* VNiRhIr (Pmmm, No. 47): DFT-r2SCAN electronic DOS at the Fermi energy 0.61 per eV per atom
* TiRhCu (Pnma, No. 62): DFT-r2SCAN imaginary part of the dielectric constant due to interband transitions at 3 eV 21, imaginary part of the dielectric constant due to interband transitions at 5 eV 9.6
* RbCuTeBr6 (C2): r²SCAN+rVV10 electron DOS mass mde 6.1 m_0, NC (300 K) 3.8e+20 cm⁻³, energy difference between the first and second conduction bands 0.09 eV, hole eff. mass 13 m_0, mdh* 16 m_0, effective valence band density of states (300 K) 1.7e+21 cm⁻³
* Sc₂Pt₂Zn₃ (C2/m, No. 12): DFT-r2SCAN ΔHf -0.85 eV/atom